Within RPBE ΔSCF on r2SCAN+rVV10 geometries, a surface Rh atom (bonded to 9 Rh, and to O of the adsorbate; 0.1 Å above the adsorbate-free surface's top heavy atom) beside reacted AlMe2(OiPr) (split into C4H10AlO (on Rh) and CH3 (on Rh)) on clean (111) surface of rhodium (coverage 1.01 per nm²) (remark: its lab check passed, but had no case like this; other products may be lower) is found to have a Rh 3d5/2 binding energy (referenced to the Fermi level, calibrated to one measured line) of 307.05 eV and a Rh 3d5/2 core-level shift with respect to the substrate line of -0.17 eV.